First-principles data

compound; system; functional; remark; result
elementary step SiH2Cl2* → SiH2Cl* + Cl* on the Cl-precovered (9.0 per nm²) Si-terminated CoSi2(111) surface; 1.12 nm² cell; rev-vdW-DF2; "this method missed its lab check on clean surfaces' barriers; the surface itself rearranges; the barrier may be too high, as the path starts above the reactants' lowest state; may include a further rebuilding of the surface"; activation barrier from the adsorbed reactant 3.32 eV
the reaction MoF6* → MoF5* + F* on Mo(321) precovered with 5.4 CH3 per nm²; 1.11 nm² cell; rev-vdW-DF2; "this method missed its lab check on clean surfaces' barriers; it may split as it lands; further bonds break past the saddle"; activation barrier from the adsorbed reactant 0.00 eV
reaction Ru(tmm)(CO)3* → Ru(tmm)(CO)2* + CO* on Ru(10-15) precovered with 8.9 O per nm²; 1.69 nm² cell, tmm: trimethylenemethane; r2SCAN+rVV10//rev-vdW-DF2; "the same calculation in rev-vdW-DF2 missed its lab check on clean surfaces' barriers; the layer rearranges into a higher form than its reference, and a lower one may exist; an adsorbed state may be short-lived; the layer has a lower arrangement that the search missed; the barrier may be far too high, as the path may not begin at the reactant's lowest pose; the search may have missed a lower arrangement of the layer"; activation barrier from the adsorbed reactant 0.54 eV
cyclo[C(CHCO)CHCHCHCH]* → cyclo[C(CH)CHCHCHCH]* + CO* on the Rh(100) surface; -; r2SCAN+rVV10//rev-vdW-DF2; the same calculation in rev-vdW-DF2 missed its lab check; activation barrier from the adsorbed reactant 0.59 eV
CH3CH2I* → CH2CH2I* + H* on acac-precovered Ir(111) (3.1 acac/nm²); 1.61 nm² cell, acac: acetylacetonate; rev-vdW-DF2; "this method missed its lab check on clean surfaces' barriers; the layer has a lower arrangement that the search missed; the barrier may be too high, as the path starts above the reactants' lowest state; the layer rearranges into a higher form than its reference, and a lower one may exist; the search may have missed a lower arrangement of the layer"; "activation barrier from the adsorbed reactant 1.36 eV; energy of the transition state relative to the gas-phase reactant 0.98 eV"
the reaction Al(CH3)ClI* → AlClI* + CH3* on Al-terminated D023-ZrAl3(110); -; rev-vdW-DF2; this method missed its lab check; "activation barrier from the adsorbed reactant 0.24 eV; energy of the transition state relative to the gas-phase reactant -1.78 eV"
reaction Ti(CH3C(CH3)O)* → Ti* + CH3C(CH3)O* on Si/Ti-terminated C54-TiSi2(131) (axes a < b < c); -; RPBE//rev-vdW-DF2; -; activation barrier from the adsorbed reactant 1.53 eV
elementary step *Hf(NH3)Cl3 → *Hf(HCl)(NH2)Cl2 on the Hf/N-terminated (100) surface of HfN; -; RPBE//rev-vdW-DF2; -; activation barrier from the adsorbed reactant 1.65 eV
AlF2_ads → AlF_ads + F_ads on aluminum-terminated Ni2Al3(10-11); -; RPBE//rev-vdW-DF2; -; activation barrier from the adsorbed reactant 0.40 eV
elementary step AlCl₂I* + * → AlClI* + Cl* on NiAl(100) with Al termination; -; rev-vdW-DF2; this method missed its lab check; "activation barrier from the adsorbed reactant 0.28 eV; energy of the transition state relative to the gas-phase reactant -2.63 eV"
dissociation of adsorbed cyclo[CH2CH2CH2CH2CH] into cyclo[CH2CH2CH2CHCH]* and H* on Al/Ru-terminated RuAl(110); -; RPBE//rev-vdW-DF2; -; activation barrier from the adsorbed reactant 0.10 eV
surface reaction CH2NH2* → CH2* + NH2* on η2 CuAl(001) (Al/Cu termination, b < c < a setting); -; rev-vdW-DF2; this method missed its lab check; activation barrier from the adsorbed reactant 1.63 eV